According to r²SCAN ΔSCF, Sc on Hf's site next to interstitial Cu in monoclinic HfO2 (P21/c) (charge -2, atom: Cu with 4 O at 1.94 to 2.43 Å, 1 Sc at 2.55 Å and 4 Hf at 2.55 to 2.84 Å, part of the defect) (remark: such values missed their lab check, which had only other elements) has a core-level Cu 2p binding-energy shift (relative to Cu on Hf's site at charge -3) of 2.09 eV, an initial-state part of the Cu 2p shift (relative to Cu on Hf's site at charge -3) of 2.83 eV and a final-state (screening) part of the Cu 2p shift (relative to Cu on Hf's site at charge -3) of -0.74 eV.

According to HSE06 ΔSCF on r²SCAN+rVV10 geometries, a C atom (bonded to 2 H, O and C; one of 4 alike) of intact adsorbed Hf(OEt)4 on a-SiO₂ functionalized with OH at 4.1 groups/nm² (coverage = 0.34/nm2) (remark: its lab check passed, but had no case like this; one small patch, and a learned potential made the glass; the surface is metastable, as it has a lower form; at best metastable, as a reacted form is lower) has a core-level C 1s binding energy (from the vacuum level of the adsorbate-free surface, calibrated to one measured line) of 291.89 eV.

According to PBEsol ΔSCF on r²SCAN+rVV10 geometries, an O atom (bonded to H and C, and to In of the surface; donating an H bond to O) of intact adsorbed acetylacetone (enol) on uncovered (111) face of In₂O₃ in its bixbyite form (coverage = 0.56/nm2) (remark: not checked against measurements; at best metastable, as a reacted form is lower) has a core-level O 1s binding-energy shift (relative to O bonded to H and C in gaseous Hacac) of -1.31 eV.

According to HSE, O-site N near the a-HfO₂/a-InGa₃Zn₂O₈ interface (z = 1.9 Å into a-HfO₂ (z = 0 at interface 1), bonding neighbors: 3 Hf, 1 Zn) (remark: one site in one model; a metastable level; includes a wider rearrangement of the stack; this method missed its lab check) has a transition level above valence band of amorphous InGa3Zn2O8 (+2/+1) of 2.17 eV, a transition level below conduction band of amorphous InGa3Zn2O8 (+2/+1) of 0.69 eV, a transition level above valence band of amorphous HfO2 (+2/+1) of 1.62 eV and a transition level below conduction band of amorphous HfO2 (+2/+1) of 3.93 eV.

At the transition-state theory on PBEsol with r²SCAN+rVV10's prefactor level, Co adatom at a close-packed Pt(100) step (remark: the same calculation in r2SCAN+rVV10 missed its lab check on barriers) shows a rate per path of hopping along the step's foot (25 °C) of 0.040 s⁻¹, a rate per path of hopping along the step's foot (100 °C) of 29 s⁻¹, a rate per path of hopping along the step's foot (250 °C) of 51000 s⁻¹ and a rate per path of hopping along the step's foot (400 °C) of 3.3e+06 s⁻¹.

At the r²SCAN level, C at the Σ17 (530)[001] symmetric tilt boundary in bcc W (lowest-energy site, one solute atom per 0.88 nm²) shows a shortest C-W distance from the solute of 2.15 Å, a Bader charge of the C solute of -1.55 e and a Voronoi volume of the C solute of 10.8 Å³.

According to r²SCAN ΔSCF on HSE06 geometries, an Al atom (bonded to 5 O at 1.78 to 1.96 Å; 3.5 Å from the defect's centre; 2.3 Å into the amorphous Al2O3 from the interface) at interstitial H (charge +1; 1.8 Å into the amorphous Al2O3 from the interface) in a stack of a-ZrO₂/a-Al₂O₃ stack (remark: atoms' shifts narrowly missed their lab check; one small model of the interface; the frozen core made Al's shifts 12% off in test molecules) has a core-level Al 2p binding-energy shift (relative to the same atom without the defect) of 0.30 eV.

At the PBEsol on HSE06 geometries level, an N vacancy (charge +1; 0.9 Å into the GaN from the interface at the N face (000-1) of GaN; nearest its centre are Ga at 1.9 Å, Ga at 1.9 Å and Ga at 1.9 Å) in a stack of Al2O3 on GaN(0001) (remark: atoms' shifts narrowly missed their lab check; one small model of the interface; the glass has partly ordered) shows an initial-state N 1s binding-energy shift caused by the defect (mean over 2 atoms 3.1 Å from the defect's centre) of 0.52 eV, an initial-state N 1s binding-energy shift caused by the defect (mean over 2 atoms 3.2 Å from the defect's centre, the lower in value of 2 sorts there) of 0.39 eV, an initial-state N 1s binding-energy shift caused by the defect (mean over 3 atoms 3.2 Å from the defect's centre, the higher in value of 2 sorts there) of 0.45 eV, an initial-state N 1s binding-energy shift caused by the defect (mean over 2 atoms 3.3 Å from the defect's centre) of 0.30 eV and an initial-state Ga 2p binding-energy shift caused by the defect (one atom 3.4 Å from the defect's centre) of 0.27 eV.

According to DD-r²SCAN, a nearest-neighbor B_C–V_Si pair in 4H-silicon carbide (hexagonal C site plus cubic (k) Si site, M(q = -2) = 1 μ_B, M(q = -3) = 0 μ_B) (remark: the same atoms are lower as another defect) has a transition level above valence band (-2/-3) of 2.82 eV and a transition level below conduction band (-2/-3) of 0.68 eV.

According to HSE06 on r²SCAN geometries, an O atom (bonded to 1 In and 2 Ga; to 2 In and 1 Ga without the defect; 1.63 Å from the defect) at an O vacancy with one H 3.4 Å away (charge +1; as H on metal; the missing O was bonded to 1 In and 3 Ga; the metals nearest to the vacant site are Ga at 1.8 Å, Ga at 2.0 Å, Ga at 2.2 Å, In at 2.7 Å and Ga at 3.3 Å) in amorphous indium-gallium oxide (1:2 In:Ga) (remark: such values missed their lab check; a learned potential made the glass) has a quadrupole coupling C_Q of ¹⁷O of 3.68 MHz.

At the HSE06 + one-dimensional multiphonon theory level, a nearest-neighbor Si_Al–Hᵢ pair in alpha-alumina (#167) (total spin moment of 1 μB in the +1 charge state and 0 μB in the 0 charge state, with a metastable structure in the +1 charge state) (remark: one charge is never the lowest (negative U); such values missed their lab check badly, and real capture can be far faster) shows a direct multiphonon capture cross-section at 300 K (hole capture at charge 0) of 2.8e-19 cm², a direct multiphonon capture cross-section at 150 K (hole capture at charge 0) of 2.7e-19 cm², a direct multiphonon capture cross-section at 450 K (hole capture at charge 0) of 5.2e-19 cm², a direct multiphonon capture coefficient at 300 K (hole capture at charge 0) of 2.2e-12 cm³/s and an activation energy of the capture cross-section near 300 K (hole capture at charge 0) of 0.02 eV.

According to RPBE//rev-vdW-DF2, the (CH₃)₂NNH₂* → CH₃N(CH₂)NH₂* + H* step on the (111) facet of Ir precovered with 1.9 hfac per nm² (1.61 nm² cell, hfac: hexafluoroacetylacetonate) (remark: the clean surface's cell may differ in width) has an energy of the transition state less that on the clean surface, both relative to the gas of 0.45 eV.

At the r²SCAN+rVV10 level, the reaction CH2* → CH* + H* (decomposition of an adsorbed fragment; the group's H moves to a surface Ge atom that is bonded to its site) bridging neighbouring atoms of two dimers in one row (Si and Si) on otherwise clean pseudomorphic Si₀.₅Ge₀.₅(001)-2×1 on Si (−2.0% in-plane strain) (2.36 nm² surface cell) (remark: one random arrangement of the alloy; other bonds change too) shows a zero-point correction to the activation barrier of -0.17 eV.

According to HSE, C on O's site next to Sr on Zr's site in monoclinic ZrO2 (P21/c) (in its lowest form at each charge) (remark: the supercell may bias an open shell's anisotropy; not checked against measurements) has a lowest principal value of the elastic dipole (positive if it expands the crystal) (charge -1, Fermi level at the valence band top) of 11.1 eV, a middle principal value of the elastic dipole (positive if it expands the crystal) (charge -1, Fermi level at the valence band top) of 22.6 eV and a highest principal value of the elastic dipole (positive if it expands the crystal) (charge -1, Fermi level at the valence band top) of 30.7 eV.

According to transition-state theory on HSE06//r²SCAN+rVV10, an isolated Sn adatom on fully H-terminated diamond(111), one H per top C atom (remark: the same calculation in r2SCAN+rVV10 missed its lab check on barriers; the prefactor is assumed, and may be tenfold off; only a scale, as the barrier is under 3 kT) has a rate per path of hopping in the easiest direction (25 °C) of 2.4e+12 s⁻¹, a rate per path of hopping in the easiest direction (100 °C) of 3.7e+12 s⁻¹, a rate per path of hopping in the easiest direction (250 °C) of 6.4e+12 s⁻¹ and a rate per path of hopping in the easiest direction (400 °C) of 9.3e+12 s⁻¹.

According to HISS, oxygen vacancy with 2 incorporated hydrogen atoms near the interface of amorphous Al₂O₃ on amorphous SiO₂ (0.5 Å deep in a-SiO₂, measured from interface 1) (remark: one site in one model; a lower state of another sort isn't counted; includes a wider rearrangement of the stack; not checked against measurements) has a binding energy (positive if bound) relative to 2 free H atoms (charge +2 before and after) of 6.40 eV.

At the HSE level, a Rh_Ti center in cubic perovskite strontium titanate (remark: less sure for a partly filled d or f shell; the host's gap is unsure) shows a transition level above valence band (+2/+1) of 0.55 eV, a transition level below conduction band (+2/+1) of 2.79 eV, a transition level above valence band (+1/0) of 0.94 eV, a transition level below conduction band (+1/0) of 2.39 eV, a transition level above valence band (0/-1) of 1.19 eV and a transition level below conduction band (0/-1) of 2.14 eV.

According to RPBE + harmonic transition-state theory on rescaled r²SCAN geometries and vibrations, Br interstitial migration in cubic trimolybdenum silicide (Mo₃Si) (#223) (remark: not checked against measurements; the small cell strains the interstitial, raising its energy; the small cell strains the saddle, raising its energy; most of the impurity would be trapped at vacancies, so a measured diffusivity would be lower) has a log10 of the diffusivity in m²/s (100 °C) of -8.3, a log10 of the diffusivity in m²/s (400 °C) of -7.7, a log10 of the diffusivity in m²/s (800 °C) of -7.5, an activation energy of diffusion (Arrhenius slope at 400 °C) of 0.10 eV and a log10 of the diffusion prefactor D0 in m²/s (400 °C) of -7.0.

At the GGA-PBEsol level, polar orthorhombic (Pca21) Hf0.5Zr0.5O2 with Sc on 6.25% of the cation sites and Cl on 3.12% of the anion sites (stress-free, one quasi-random Hf15Zr15Sc2O62Cl2 cell) (remark: not checked against measurements) shows a mean optical permittivity of 5.37.

According to GGA-PBEsol, the band of the bend of OH bonded to three La (the lower in wavenumber of 2 such; one mode per cell) at the reacting site before the step O-H* + SiMe3(NMe2) → O-SiMe3* + HNMe2 on hydroxylated h-La₂O₃(0001) (10.0 OH nm⁻²) (cell area 1.2 nm²) (remark: not checked against measurements; one of several forms of this termination) has an infrared intensity (per cell, field normal to the surface) of 0.1 km/mol.

At the rev-vdW-DF2 level, adsorbed CH₂CHCCH on Rh(100) (remark: this method missed its lab check on binding energies) shows a harmonic free energy of adsorption at 10 Pa (200 °C) of -2.72 eV, a harmonic free energy of adsorption at 10 Pa (300 °C) of -2.42 eV and a harmonic free energy of adsorption at 10 Pa (400 °C) of -2.12 eV.

According to HSE, a Ni_B center in zincblende boron nitride (charge 0, spin 3/2, about Td symmetry, nucleus: B with 4 N at 1.56 to 1.57 Å, 4.44 Å from the atom with the most spin, mean of 12 alike) (remark: in a test radical the isotropic part was over 25% off the all-electron value) has an isotropic ¹¹B hyperfine coupling a of -0.22 MHz and an axial ¹¹B hyperfine coupling b (A∥ = a + 2b) of 0.30 MHz.

According to rev-vdW-DF2, MoO2Cl2 adsorbed on Mo(321) precovered with 16.2 B per nm² (1.11 nm² cell) (remark: it may split as it lands; the search may have missed a lower arrangement of the layer) has a shortest bond from adsorbate Mo to surface B of 2.25 Å, a shortest bond from adsorbate Mo to surface Mo of 2.81 Å, a shortest bond from adsorbate Cl to surface Mo of 2.38 Å, a shortest bond from adsorbate O to surface B of 1.38 Å, a shortest bond from adsorbate O to surface Mo of 2.08 Å and a longest Mo-Cl bond length within the adsorbate of 2.50 Å.

At the r²SCAN on r²SCAN+rVV10 geometries level, a surface Zn atom (bonded to 2 O and F, and to F of the adsorbate; 2.7 Å below the adsorbate-free surface's top heavy atom) beside reacted WF6 (split into F5W (on O and Zn) and F (on Zn)) on fluorinated wurtzite ZnO(10-10), with 11.9 F per nm² (coverage 0.75 per nm²) (remark: the surface is metastable, as it has a lower form; other products may be lower) shows a Bader charge of Zn (ground state) of 1.35 e and a Bader charge of Zn (with the core hole, counting its charge) of 1.96 e.

According to r²SCAN, Fe on Zn's site in ZnTe (F-43m) (net spin 4 μB at charge 0 and 3 μB at charge -1) (remark: such barriers missed their lab check, and real ones can be far lower) has a classical capture barrier from the configuration-coordinate curves (electron capture at charge 0) of 0.28 eV and a Marcus capture barrier (electron capture at charge 0) of 0.27 eV.

At the r²SCAN on r²SCAN+rVV10 geometries level, a free-standing (101) film of 8 cation layers cut from polar orthorhombic (Pca21) Hf0.5Zr0.5O2 (polar axis c, Hf and Zr in alternate planes, with 1 × (O replaced by 2 Cl) on each face per 37 Å² cell) (remark: not checked against measurements) shows an energy of the crystal that it was cut from relative to the bulk monoclinic (P21/c) phase of 54.6 meV per cation.

According to r²SCAN+rVV10 on rev-vdW-DF2 geometries, an ordered monolayer of the carboxylic acid C12H25NO2 (R-COOH → RCOO* + ½ H2, R = 11-aminoundecyl) on clean Ag(111) (packing density 5.56 molecules/nm², 2 per supercell) (remark: not checked against measurements) has a reaction energy per molecule (from the uncoated surface and the gas, negative if favourable) of -1.55 eV and a work function of the uncoated surface of 4.53 eV.

At the RPBE//rev-vdW-DF2 level, SiHCl₂* on CsCl-structured RuSi(110), Ru/Si-terminated, precovered with 7.2 Cl nm⁻² (surface cell area 0.97 nm²) (remark: the same calculation in rev-vdW-DF2 missed its lab check on clean surfaces; the layer rearranges into a higher form than its reference, and a lower one may exist; an adsorbed state may be short-lived) shows a formation energy (against HCl(g), SiH4(g) and H2(g)) of -0.50 eV and a change in adsorption energy from the clean surface (positive if weaker) of 1.66 eV.

According to r²SCAN, a nearest-neighbor Sb_Si–Te_Si pair in diamond cubic silicon (net spin moment: 0 μB for charge +1, 1 μB for charge 0) (remark: it has rearranged away from the named sites; depends on the cell's size) has a mass-weighted displacement ΔQ between the charge states (+1/0) of 0.76 amu^½ Å and a largest displacement of an atom between the charge states (+1/0) of 0.05 Å.

At the PBEsol (partly with r²SCAN force constants) + T-matrix and Boltzmann transport level, a Ru_Ga center in 3C-gallium phosphide (1×10²⁰ cm⁻³ of defects in the +1 charge state, neglecting phonon-carrier scattering) (remark: the same calculation in r2SCAN missed its lab check on dopants that give free carriers; the defect's scattering is probably a little low; from a small supercell, whose images affect the defect strongly) shows a mean phonon-defect scattering rate (0.5 THz) of 0.0042 ns⁻¹, a mean phonon-defect scattering rate (1 THz) of 0.056 ns⁻¹, a mean phonon-defect scattering rate (1.5 THz) of 0.35 ns⁻¹, a mean phonon-defect scattering rate (2 THz) of 3.0 ns⁻¹ and a mean phonon-defect scattering rate (3 THz) of 22 ns⁻¹.

At the r²SCAN level, a Zn atom (bonded to 4 O; 2.43 Å from the defect) at interstitial H (charge +1; as a hydroxyl; nearest metals Zn at 2.4 Å, In at 2.5 Å, Zn at 2.7 Å, In at 2.7 Å and Ga at 3.0 Å) in In-Ga-Zn oxide (amorphous, 2:1:3 metal atomic ratio) (remark: not checked against measurements; a learned potential made the glass; includes a lasting rearrangement of the glass; without the cell's charged background, about 0.2 eV higher per unit of positive charge; with the core hole its sign may differ) shows an initial-state Zn 1s binding-energy shift (relative to its element's mean in the defect-free film) of 0.01 eV and an initial-state Zn 1s binding-energy shift (relative to the same atom without the defect) of 0.08 eV.

At the HSE06 on r²SCAN geometries level, an In atom (bonded to 5 O; 2.57 Å from the defect) at interstitial H (charge -1; as a hydroxyl; nearest metals In at 2.6 Å, In at 2.6 Å, In at 3.0 Å, In at 3.0 Å and Ga at 3.2 Å) in amorphous In-Ga oxide (In:Ga = 3:1) (remark: such values missed their lab check, which had only other elements; a learned potential made the glass; it may ionize in a larger cell; metals trap two of the electrons, and in HSE06 such forms are almost never as stable as charge +1; includes a lasting rearrangement of the glass) shows a quadrupole coupling C_Q of ¹¹⁵In of -222 MHz.